{"compound": "cubic ordered Ga0.75Al0.25", "space_group": "Pm-3m", "method": "r2SCAN", "E_form [eV per atom]": 0.1}
{"compound": "trigonal HfAsI", "space_group": "P3m1", "method": "r²SCAN+D4", "E_form [eV per atom]": -0.8}
{"compound": "orthorhombic Sr(SCN)2", "space_group": "Immm", "method": "r2SCAN", "E_form [eV per atom]": -0.5}
{"compound": "ZnSn(BO3)2", "space_group": "R-3", "method": "r2SCAN", "E_form [eV per atom]": -2.2}